Simulation summary

Calculations on C12Cl8N4O2 [C2/m] with r2SCAN+D3(BJ) yield a calculated smallest valence-to-conduction band gap at the same k-point of 1.209 eV.
With OFR2, we obtain for Co2AuAl4 [Imm2] (remark: doubtful: it includes the strain energy of another functional's geometry) a formation energy per atom of -0.26 eV/atom.
With r²SCAN, we obtain for CaBi2NbO6 [R3] an average volume per atom of 14.4 Å^3/atom.
With SOGGA11, we obtain for BeHgGe2As4 [Fmm2] a D(E) averaged from about 0.4 eV below to about 0.4 eV above EF of 0.113 states/eV per atom.
With r²SCAN, we obtain for CrPt6Cu [P4/mmm] (67% unlike-species pairs, P4/mmm ordering) a calculated energy gap of 0.00 eV.
With r²SCAN, we obtain for YAl3B2N6 [P3m1] (at 10 GPa) an average volume per atom of 9.5 Å^3/atom.
Calculations on Ti5Mo2 [I4/mmm] with HSE yield a formation energy per atom of 0.04 eV/atom.
With LDA (VWN), we obtain for LuCu2Si [Cmcm] a calculated energy gap of 0.00 eV.